Simulation summary

triclinic Bi1 Cd8 Ga8 P7 S8 in P1, #1 by r2SCANh → volume 23 Å^3/atom
KDyTiO4 in Pbcm by hybrid DFT (HSE06) (remark: 4f levels left out) → computed minimum direct energy gap 4.03 eV, computed band-gap energy (incl. SOC) 4.03 eV
rhombohedral Al1 As1 S1 Zn1 in R3m, #160 by hybrid DFT (HSE06) → valence band complexity factor Nv*K* from HSE06 1.3, smallest eigenvalue of the HSE06 hole effective mass tensor 0.32 mₑ, HSE06-calculated hole mass mh along the highest-mass direction 2.76 mₑ, smallest HSE06 direct gap between the top two valence bands near the band edge 0.18 eV, assured HSE06 complexity factor for holes 1.3, assured hole density-of-states effective mass (HSE06) 0.54 mₑ
hexagonal Mn3 Si1 Ti2 in P6_3/mmc, #194, (20-21) face by DFT (r2SCAN) → specific surface energy 2.3 J/m^2